[r²SCAN+rVV10] Cs₃MgCl₅ (No. 140), (2 1 1)-oriented surface: specific surface energy = 0.29 J m⁻²
[DFT (PBEsol)] Hf₃Re₃N (No. 227), (1 1 1)-oriented surface: specific surface energy = 2.70 J m⁻²
[r2SCAN meta-GGA] KGa₃O₅ (No. 19), (1 0 1)-oriented surface: specific surface energy = 0.90 J m⁻²
[r²SCAN+U] Cu₃Hf₂Ta₂O₁₂ (No. 201), (2 1 0)-oriented surface (remark: may be polar): specific surface energy = 1.59 J m⁻²
[r2SCAN meta-GGA] ZrGaAlGe (No. 119), (1 1 2)-oriented surface: specific surface energy = 1.12 J m⁻²
[r2SCAN meta-GGA] Tl₂SiO₅ (No. 15), (0 0 1)-oriented surface: specific surface energy = 0.87 J m⁻²
[r2SCAN meta-GGA] Ca₁₅Sc(BO₃)(SeO₃)₁₅ (No. 1), (1 0 0)-oriented surface: specific surface energy = 0.24 J m⁻²
[r2SCAN meta-GGA] Si₉O₄N₇ (No. 4), (0 0 1)-oriented surface: specific surface energy = 2.01 J m⁻²
[r2SCAN meta-GGA] VFeRuAl (No. 129), (1 1 0)-oriented surface: specific surface energy = 2.46 J m⁻²
[r2SCAN meta-GGA] Cr2B (Fddd), (100) surface: specific surface energy = 3.30 J m⁻²
[r2SCAN meta-GGA] Cs₂Li₂SiO₄ (No. 2), (1 0 1)-oriented surface: specific surface energy = 0.30 J m⁻²
[r2SCAN meta-GGA] MgZrN₂ (No. 141), (1 0 0)-oriented surface: specific surface energy = 1.31 J m⁻²